Simulation summary

## Y4AsP2 in P21/m, point defect As_P^0, 28-atom supercell, referenced to the pure elements
r²SCAN+SOC results
remark: doubtful: it includes the strain energy of another functional's geometry
E_form: 0.24 eV

## Mg5P8 in C2/m, neutral P vacancy (site 3 of 3), 26-atom cell, P-rich
r²SCAN-L results
remark: doubtful: it includes the strain energy of another functional's geometry
E_form: 1.59 eV

## Mg3MnN3 in Cmcm, point defect V_N^0 (5-fold site), 28-atom supercell, referenced to the pure elements
PBEsol results
remark: doubtful: it includes the strain energy of another functional's geometry
E_form: 3.30 eV

## Sr3Ag8Sn in Cm, point defect Ar_i^0, 36-atom supercell, referenced to the pure elements
r²SCAN+SOC results
remark: doubtful: it includes the strain energy of another functional's geometry
E_form: 3.16 eV

## CsCdVCl6 in P312, neutral Cl interstitial, 27-atom cell, from the pure elements
r²SCAN+D3(BJ) results
remark: doubtful: the cells may be in different spin or electronic states, so their differences needn't come from the stated change
E_form: -0.71 eV

## D022 MoNi3, point defect V_Ni^0 (site 1 of 2), 36-atom cell, Mo-rich growth conditions
r2SCAN results
E_form: 1.60 eV

## Ba4SrAu2O8 in I4/mmm, point defect H_i^0, 60-atom supercell, referenced to the pure elements
PET-OMat-S+D3(BJ) (machine-learned potential) results
E_form: 1.16 eV

## AuInCr4S8 in F-43m, point defect V_S^0 (next to 3 Cr and 1 In), 28-atom supercell, referenced to the pure elements
HSE06 results
remark: doubtful: it includes the strain energy of another functional's geometry
E_form: 2.75 eV